At the PET-OMAD-S (machine-learned potential) level, In3NAs2 (100) [Imm2] (6.0 Å film) shows a surface energy of 0.63 J/m². According to SevenNet-0 (machine-learned potential), KCo2SbAs (100) [I4mm] (5.7 Å film) has a surface energy of 0.76 J/m². At the PBEsol level, β-PtI2 (001) (6.8 Å film) shows a surface energy of 0.44 J/m². At the PET-OMat-S (machine-learned potential) level, TiWRu2 (110) [P4/mmm] (12.5 Å film) shows a surface energy of 2.37 J/m². According to PBEsol+D3(BJ), a (0001)-oriented surface of quartz (SiO2) [P3221] (7.4 Å film) (remark: doubtful: it includes the strain energy of another functional's geometry) has a surface energy of 2.41 J/m². In experiments on SiO2 (quartz, P3121), the mean surface energy is 0.78 J/m² (powder). According to PBE, the (100) surface of PdNiGeSi [Pmn21] (3.4 Å film) (remark: doubtful: it includes the strain energy of another functional's geometry) has a surface energy of 1.24 J/m². At the LDA level, Na4ZrCO6 (100) [C2] (14.0 Å film) (remark: doubtful: it includes the strain energy of another functional's geometry) shows a surface energy of 0.51 J/m². According to MACE-MPA-0 (machine-learned potential), body-centered tetragonal Sn (001) [I4/mmm] (10.5 Å film) (remark: doubtful) has a surface energy of 0.35 J/m². Experimentally, Sn (phase not stated) has a mean surface energy of 0.685 J/m² (at high temperature, zero creep). At the PBE level, wurtzite CdS (10-10) [P63mc] (3.6 Å film) (remark: doubtful: it includes the strain energy of another functional's geometry) shows a surface energy of 0.24 J/m². At the LDA (VWN) level, the (110) surface of VMn [Pm-3m] (8.0 Å film) (remark: doubtful: it includes the strain energy of another functional's geometry) shows a surface energy of 3.62 J/m². At the LDA level, Ga2Al3As5 (11-20) [Cm] (4.0 Å film) (remark: doubtful: it includes the strain energy of another functional's geometry) shows a surface energy of 0.72 J/m². At the PBEsol level, VNbS4 (010) [Cmmm] (12.4 Å film) shows a surface energy of 0.40 J/m². At the PBE level, LaIr2As2 (110) [P4/nmm] (6.5 Å film) shows a surface energy of 1.01 J/m². According to PET-OMat-S (machine-learned potential), the (111) surface of NiAg3 [Pm-3m] (4.6 Å film) has a surface energy of 0.91 J/m². At the PET-OMAD-S (machine-learned potential) level, the (010) surface of Si2C [C2221] (7.3 Å film) (remark: doubtful: the cells may differ in a second way, such as a distortion that only some of them made, so their differences needn't come from the stated change) shows a surface energy of 1.55 J/m². According to PBE, the (100) surface of Co2NiCu [I4/mmm] (5.1 Å film) (remark: doubtful: it includes the strain energy of another functional's geometry) has a surface energy of 2.12 J/m². According to PBEsol, the (100) surface of alpha-CdSO4 [Pmn21] (6.5 Å film) has a surface energy of 0.38 J/m². At the MACE-MPA-0 (machine-learned potential) level, RhCo2 (010) [Immm] (5.4 Å film) shows a surface energy of 2.36 J/m². At the r²SCAN level, CoAl5 (001) [P2/m] (13.0 Å film) (remark: doubtful: it includes the strain energy of another functional's geometry) shows a surface energy of 1.08 J/m². At the PBEsol level, D019 NbCo3 (10-10) (9.0 Å film) (remark: doubtful: it includes the strain energy of another functional's geometry) shows a surface energy of 3.11 J/m². According to LDA, the (100) surface of Co2NiSi6 [Immm] (7.5 Å film) (remark: doubtful: it includes the strain energy of another functional's geometry) has a surface energy of 2.02 J/m². According to PBE+D3(BJ)+U, chalcopyrite CuInSe2 (110) (4.2 Å film) (remark: doubtful: it includes the strain energy of another functional's geometry) has a surface energy of 0.49 J/m². At the PET-OMAD-S (machine-learned potential) level, GeSb2Se4 (11-20) [R-3m] (7.6 Å film) shows a surface energy of 0.07 J/m². At the PBEsol level, fcc Pd (110) (12.5 Å film) (remark: doubtful: it includes the strain energy of another functional's geometry) shows a surface energy of 1.99 J/m². In experiments on Pd (fcc, Fm-3m), the mean surface energy is 2.1 J/m². According to AM05, the (11-20) surface of HgZnS2 [R3m] (5.9 Å film) has a surface energy of 0.37 J/m². According to MACE-MPA-0 (machine-learned potential), the (001) surface of HAlO2 [Pa-3] (11.9 Å film) has a surface energy of 0.67 J/m². Measurements on HAlO2 (boehmite, Cmcm) find a mean surface energy of 0.5 J/m² (surface enthalpy). According to RPBE, Ge3SSeTe (010) [Cm] (6.0 Å film) (remark: doubtful: it includes the strain energy of another functional's geometry) has a surface energy of 0.17 J/m². At the LDA level, ScTlS2 (11-20) [P63/mmc] (9.5 Å film) (remark: doubtful: it includes the strain energy of another functional's geometry) shows a surface energy of 0.76 J/m². At the PBEsol level, the (11-20) surface of InGaAsSb [P3m1] (4.3 Å film) shows a surface energy of 0.43 J/m². According to PBEsol, TaNb2N3 (010) [Cm] (4.4 Å film) has a surface energy of 3.33 J/m². At the PBE level, CdHgTe2 (11-20) [P3m1] (6.9 Å film) (remark: doubtful: it includes the strain energy of another functional's geometry) shows a surface energy of 0.19 J/m². At the PBE level, InGaAlAs3 (100) [Imm2] (8.2 Å film) (remark: doubtful: it includes the strain energy of another functional's geometry) shows a surface energy of 0.54 J/m².